Computed values

Calculations on an O atom (bonded to 1 Ga and 2 Zn at 1.81 to 1.89 Å) in amorphous phase of InGaZnO4 (3 K/ps quench) (no defects, quench #4) with r2SCAN (remark: such values missed their lab check; a learned potential made the glass) yield a quadrupole coupling C_Q of ¹⁷O of 4.55 MHz and a field-gradient asymmetry η of 0.72.
With rev-vdW-DF2, we obtain for chd adsorbed on Si-terminated TiSi(210) (axes b < c < a) (chd: 1,3-cyclohexadiene) (remark: this method missed its lab check) an adsorption energy (negative if bound) of -1.23 eV and a formation energy (against CH4(g) and H2(g)) of 5.33 eV.
Calculations on the reaction Mo(CO)6 → MoC6O6(NH2)* (in which the surface's Si-N bond parts, with what it took from the surface in brackets) at a full inhibitor layer of HCOOH (bound by HCOOH + NH2* → CHO2* + NH3; 4.3 per nm²), less one molecule per cell, on amorphous Si3N4 with surface densities of 4.3 NH2 and 4.3 NH per nm² (A = 1.16 nm² per cell) with HSE06-D3(BJ)//r2SCAN+rVV10 (remark: not checked against measurements; its edge-sharing tetrahedra may be unusually reactive; one patch of a glass that a learned potential made; the slab has a lower form) yield a reaction energy (from the separated reactants to the adsorbed products) of -0.88 eV.
With transition-state theory on rev-vdW-DF2//r2SCAN+rVV10, we obtain for the etch step (*O)2SiF2 + H2S(g) → (*O)SiF2(SH) + *OH (H2S breaking the Si-O back bond; once the site has reacted with 1 HF) on (101) surface of α-cristobalite SiO2 with a single-silanol density of 4.9 nm⁻² (simulation cell of 1.63 nm²) (remark: r2SCAN+rVV10 missed its lab check on barriers; a higher saddle may lie on the way) a log10 of the rate of crossing the barrier in s⁻¹ (from the gas at 1 Torr, per free site, 25 °C) of -18.0, a log10 of the rate of crossing the barrier in s⁻¹ (from the gas at 1 Torr, per free site, 250 °C) of -9.6, a log10 of the rate of crossing the barrier in s⁻¹ (from the gas at 1 Torr, per free site, 600 °C) of -4.9, a log10 of the rate constant of crossing the barrier in s⁻¹ (from the adsorbed state, 25 °C) of -15.3, a log10 of the rate constant of crossing the barrier in s⁻¹ (from the adsorbed state, 250 °C) of -3.9 and a log10 of the rate constant of crossing the barrier in s⁻¹ (from the adsorbed state, 600 °C) of 2.2.
Calculations on Al(CH3CH(CH2)CH3)2Cp adsorbed on Al/Ir-terminated IrAl(110) with r2SCAN+rVV10//rev-vdW-DF2 (remark: the same calculation in rev-vdW-DF2 missed its lab check on binding energies) yield a harmonic free energy of adsorption at 10 Pa (200 °C) of -2.22 eV, a harmonic free energy of adsorption at 10 Pa (300 °C) of -1.86 eV and a harmonic free energy of adsorption at 10 Pa (400 °C) of -1.51 eV.
Calculations on the γ-line for a rigid shift of 1/2[1-10] on the (111) plane of TiAl (P4/mmm) (ε_∥ = +2% (biaxial, in-plane, tension positive)) with LDA on r2SCAN geometries (remark: not checked against measurements) yield a unstable stacking fault energy (relaxed only along the normal) of 969 mJ/m².
With r2SCAN+rVV10, we obtain for monoclinic P21/c HfO2 co-doped with In (6.25%) and Ta (6.25%) on the cation sublattice (zero stress, one Hf28In2Ta2O64 special quasirandom structure (SQS)) a mean Born effective charge of In of 3.66 e, a mean Born effective charge of Hf of 5.15 e, a mean Born effective charge of Ta of 6.21 e and a mean Born effective charge of O of -2.56 e.
With HISS, we obtain for nitrogen incorporated on the oxygen sublattice (NO) in monoclinic HfO2 (at the O site with 3 Hf neighbors (average distance 2.08 Å), spin moment 0 μB in the +3 charge state and 1 μB in the +2 charge state, with the +3 charge state in a metastable structure) (remark: one charge is never the lowest (negative U); a lower electronic state was found; such values missed their lab check) a vertical emission energy if radiative (electron capture at charge +3) of 4.16 eV.
Calculations on the reaction Si-CH3 + NH3 → Si-NH2 + CH4 of one molecule with one Si-CH3 bond in organosilicate glass (SiCOH) with two methyl groups to three Si (modelled as Si27C18O45H54) (at one 1.84 Å bond picked as typical, with the attacked Si bonded to 3 O and 1 C, and the leaving C to 3 H and 1 Si at angles of 109°, 110° and 113° to the bond, in the product) with r2SCAN+rVV10 (remark: the glass is a bond-switching model) yield a distance from the attacked Si to the molecule's N of 1.69 Å.
With rev-vdW-DF2, we obtain for cyclic C(CH2CH3)CH2CH2CHCH adsorbed on the Rh(111) surface a net Bader charge on the adsorbate of -0.09 e, a work function change on adsorption (one adsorbate per 1.01 nm²) of -1.14 eV and a highest harmonic wavenumber of the adsorbate of 3016 cm-1.
With transition-state theory on rev-vdW-DF2//r2SCAN+rVV10, we obtain for the reaction Et2S2 → C2H5S* + C2H5S* (Et2S2 = diethyl disulfide) on clean TiN(100) (1.16 nm² periodic slab, gas held at 10 Pa) (remark: this method missed its lab check on sticking probabilities; an upper limit; no saddle was found) a log10 of the net rate per site in s⁻¹, ignoring competing reactions (150 °C) of 4.4, a log10 of the net rate per site in s⁻¹, ignoring competing reactions (250 °C) of 4.3, a log10 of the net rate per site in s⁻¹, ignoring competing reactions (350 °C) of 4.3 and a log10 of the net rate per site in s⁻¹, ignoring competing reactions (450 °C) of 4.1.
Calculations on B on Si's site next to a vacancy of Si in zinc-blende SiGe (F-43m) (an ordered alloy, charge 0, spin 1/2, about Cs symmetry, nucleus: Si with 4 Ge at 2.39 to 2.44 Å, 5.91 Å from the atom with the most spin, mean of 2 alike) with PBEsol on HSE06 geometries (remark: the isotropic part lacks core polarization) yield an isotropic ²⁹Si hyperfine coupling a of -13.2 MHz and an axial ²⁹Si hyperfine coupling b (A∥ = a + 2b) of -4.22 MHz.
With LAK on r2SCAN geometries, we obtain for an O atom (bonded to 2 In and 2 Ga; 3.39 Å from the defect) at an O vacancy holding one H (charge +1; as H on metal; the missing O was bonded to 1 In and 2 Ga; nearest metals Ga at 2.1 Å, In at 2.3 Å, Ga at 2.7 Å, Ga at 3.3 Å and In at 3.5 Å) in amorphous indium-gallium oxide (3:1 In:Ga) (remark: such values missed their lab check; a learned potential made the glass) a quadrupole coupling C_Q of ¹⁷O of -1.77 MHz.
Calculations on an O atom (bonded to 3 In; to 3 In and 1 Ga without the defect; 3.36 Å from the defect) at an O vacancy (charge 0; the missing O was bonded to 1 In and 2 Ga; nearest metals Ga at 1.7 Å, Ga at 1.7 Å, In at 2.5 Å, In at 2.9 Å and Ga at 3.2 Å) in amorphous In-Ga oxide (In:Ga = 1:1) with LAK on r2SCAN geometries (remark: such values missed their lab check; a learned potential made the glass) yield a quadrupole coupling C_Q of ¹⁷O of 4.92 MHz.
Calculations on the decomposition of adsorbed SiH2N(C(CH3)(NCH3))(CH3) to adsorbed SiHN(C(CH3)(NCH3))(CH3) and adsorbed H over the Ni/Si-terminated (111) surface of NiSi with RPBE//rev-vdW-DF2 (remark: not checked against measurements; the surface itself rearranges) yield a reaction energy (each species adsorbed separately) of -0.35 eV.
Calculations on a Zn atom (bonded to 3 O; 3.04 Å from the defect) at an O vacancy holding one H (charge -1; as H on metal; the missing O was bonded to 1 In, 1 Ga and 1 Zn; nearest metals Ga at 1.8 Å, Zn at 2.1 Å, In at 2.7 Å, In at 3.0 Å and Zn at 3.0 Å) in amorphous In-Ga-Zn oxide (In:Ga:Zn = 5:1:6) with r2SCAN (remark: not checked against measurements; a learned potential made the glass; it may ionize in a larger cell; metals trap two of the electrons, and in HSE06 such forms are almost never as stable as charge +1; includes a lasting rearrangement of the glass; without the cell's charged background, about 0.2 eV higher per unit of positive charge; with the core hole its sign may differ) yield an initial-state Zn 1s binding-energy shift (relative to its element's mean in the defect-free film) of 0.47 eV and an initial-state Zn 1s binding-energy shift (relative to the same atom without the defect) of -0.14 eV.